Simulation summary

the reaction AlH(CH3)2* → AlH(CH3)* + CH3* on Al-terminated RuAl(100) precovered with 3.1 (Cp) per nm², 1.61 nm² cell by RPBE//rev-vdW-DF2 (remark: no saddle, and the path may rise further) → highest energy on the proposed pathway, referenced to products adsorbed on separate slabs 0.59 eV
the reaction Si2H6* → 2 SiH3* on Si-terminated CoSi2(111) precovered with 9.9 Cl per nm², 1.12 nm² cell by optB88-vdW//rev-vdW-DF2 (remark: the same calculation in rev-vdW-DF2 missed its lab check on clean surfaces' barriers; the surface itself rearranges; the layer rearranges into a lower form than its reference; an adsorbed state may be short-lived; the layer has a lower arrangement that the search missed; the layer rearranges into a higher form than its reference, and a lower one may exist; may include a further rebuilding of the surface; no saddle, and the path may rise further) → highest energy on the proposed pathway, referenced to products adsorbed on separate slabs 2.92 eV
the reaction SiH2I2* → SiH2I* + I* on Si-terminated NbSi2(10-12) precovered with 16.9 Nb per nm², 1.53 nm² cell by rev-vdW-DF2 (remark: this method missed its lab check on clean surfaces' barriers; the surface itself rearranges; the layer rearranges into a lower form than its reference; an adsorbed state may be short-lived; the layer has a lower arrangement that the search missed; the layer is metastable; no saddle, as the path falls straight to the products; a reactant or product has no intact minimum; further bonds break past the saddle) → highest energy on the proposed pathway, referenced to products adsorbed on separate slabs 3.51 eV